Computed values

formula; system; theory; remark; quadrupole coupling eQVzz/h of ⁶⁷Zn [MHz]; net spin on the atom (in its Voronoi cell) [electrons]
zincite (ZnO); V_O, charge +1, spin 1/2, about C3v symmetry, nucleus: Zn with 4 O at 1.96 to 2.01 Å, 5.26 Å from the atom with the most spin, mean of 3 alike; DD-PBE0 on HSE06 geometries; this charge is never the stable one; 8.00; 0.002